Formula; Space group; Case; Method; Remark; Result
delta-Pd2Al3; P-3m1, trigonal; lithium substitutional on aluminum (LiAl) (11-fold site), 1 in every 18 substituted; r2SCAN; -; DOS within ~0.4 eV of EF 0.261 states/eV per atom
Fe2Pt3Ni4; C2/m; -; r2SCAN; -; "DOS within ~0.4 eV of EF 0.751 states/eV per atom; spin polarization around the Fermi energy -63.54 %; Voigt–Reuss–Hill shear modulus 75.60 GPa; Young's modulus (Voigt–Reuss–Hill average) 203.0 GPa; largest atomic spin magnetic moment 3.284 Bohr magnetons; Voigt-Reuss-Hill Poisson ratio ν_VRH 0.343"
tetragonal TaPd6Te; P4/mmm, tetragonal; neutral carbon interstitial (C_{i}), supercell of 32 atoms; optB88-vdW; -; DOS within ~0.4 eV of EF 0.506 states/eV per atom
orthorhombic Y2Ir4RhB4; Fmmm, orthorhombic; carbon substitutional on boron (CB), C doping level: 25%; PBEsol; doubtful: the average over energy may be far from the value at the Fermi level itself, and can even change the other way; DOS within ~0.4 eV of EF 0.336 states/eV per atom